Computed values

ordered Hf$_{0.5}$Zr$_{0.5}$SiO$_4$ [Pm] by PBE → theoretical smallest direct gap 2.518 eV
ordered Zr$_{0.5}$Ti$_{0.5}$CoP [P$\bar{4}$m2] by GW (G₀W₀@PBE) → theoretical smallest direct gap 2.008 eV
cesium lead tin bromide Cs$_2$PbSnBr$_6$ [Fm$\bar{3}$m], uniaxial strain ε = +1.6% along [001] by HSE06@PBE → theoretical smallest direct gap 1.476 eV
Ga$_2$B$_2$N$_3$As [Pmm2], under an applied pressure of 4 GPa by HSE06@PBE → theoretical smallest direct gap 1.231 eV
ordered SrHf$_{0.5}$Zr$_{0.5}$O$_3$ [Fm$\bar{3}$m], under an applied pressure of 15 GPa by PBEsol → theoretical smallest direct gap 3.609 eV
ordered InGa$_{0.5}$Al$_{0.5}$O$_3$ [P$\bar{6}$m2], -2% (11$\bar{2}$0) biaxial strain by LDA → theoretical smallest direct gap 2.347 eV
ordered Ge$_{0.25}$Si$_{0.75}$ [C2/m], under an applied pressure of 4 GPa by HSE06@PBE → theoretical smallest direct gap 1.399 eV
ordered Sn$_{0.5}$Si$_{0.5}$O$_2$ [Cmmm], -1.5% (010) biaxial strain by GW (G₀W₀@LDA) → theoretical smallest direct gap 4.759 eV
ZrSn3O8 [I-42m] by PBE0@PBE → theoretical smallest direct gap 4.319 eV
LaAgSeTe [R3m] by LDA → theoretical smallest direct gap 1.614 eV
hafnium tin selenide Hf$_2$SnSe$_6$ [P$\bar{3}$m1] by PBEsol → theoretical smallest direct gap 0.937 eV
MgSnO2 [P4mm], at 6 GPa by HSE06@PBE → theoretical smallest direct gap 2.343 eV